Computed values

[DFT-HSE06] monoclinic LiNaSe3Zr (C2/m), -1.6% biaxial strain in the (001) plane: lowest optical phonon at the zone centre (negative if imaginary) = 66.26 cm⁻¹
[DFT-PBEsol] trigonal La2O3Y (P-3m1), -2.4% biaxial strain in the (0001) plane: volume = 15.1 Å³/atom
[DFT-PBEsol] monoclinic CdPbSe4Sn2 (C2/m): lowest optical phonon at the zone centre (negative if imaginary) = 51.01 cm⁻¹
[DFT-PBEsol] NbZr4Zn3 (P4/mmm) (remark: without LO-TO splitting): highest zone-center phonon frequency = 206 cm-1
[r2SCAN+rVV10] Fe2Co (P-3m1), -1.5% biaxial strain in the (0001) plane: density of states within about 0.2 eV of the Fermi level = 0.313 states/eV per atom, spin polarisation near the Fermi level = -20.47 %, largest spin moment on one atom = 2.938 μB
[rVV10] InAlCl6 (C2), +1% biaxial strain in the (001) plane: lowest optical phonon at the zone centre (negative if imaginary) = 75.66 cm⁻¹
[DFT-HSE06] tetragonal Cd4S5Sn (I4/mmm): volume = 21.1 Å³/atom
[r2SCAN+rVV10] monoclinic AgCdCsO2 (C2/m): formation energy = -0.95 eV/atom